Computed values

compound, symmetry, system, functional, remark, result
Ir1 Zn8, -, "thin (100)-oriented layer, parent-cubic {110} orientation, thickness of about 8 Å, with replacement of the outermost zinc by silver", HSE, -, density of electronic states g(E) within roughly 0.2 eV on either side of the Fermi level 0.264 states/eV per atom
ε-Au₃In (001), -, 20.5 Å thick, r²SCAN+SOC, doubtful: it includes the strain energy of another functional's geometry, γ_surf 0.66 J m⁻²
Ir1 Zr1 (001), No. 63, 8.6 Å thick, vdW-DF3-opt2, -, density of electronic states g(E) within roughly 0.2 eV on either side of the Fermi level 0.770 states/eV per atom
O1 Sr1 Y1, No. 2, "neutral Sr vacancy (VSr) (12-fold site), cell size N_atoms = 36", LDA, -, density of electronic states g(E) within roughly 0.4 eV on either side of the Fermi level 0.764 states/eV per atom
Pd2 Sc3 Zn1 (110), No. 123, 4.7 Å thick, HSE, -, computed band gap 0.00 eV
B3 Cd5 Cl1 O9, No. 8, "neutral B vacancy (VB) (site 2 of 2), pure-element reservoirs, 36-atom supercell", r²SCAN+D4, doubtful: it includes the strain energy of another functional's geometry, ΔEf 8.83 eV
Cu2 Sn1 Zr1, No. 194, "substitutional Ta impurity at the Zr site (TaZr), sublattice concentration 1/8", r²SCAN, -, density of electronic states g(E) within roughly 0.4 eV on either side of the Fermi level 0.369 states/eV per atom
Cu7 Ni5, No. 12, "substitutional Pt impurity at the Ni site (PtNi) (next to 10 Cu and 2 Ni), sublattice concentration 1/15", r²SCAN, -, unit-cell edge length a 10.67 Å; b 3.535 Å; unit-cell edge length c 7.942 Å; mean dopant-site bond length (CN = 12) 2.557 Å; relative change in volume per atom 1.848 %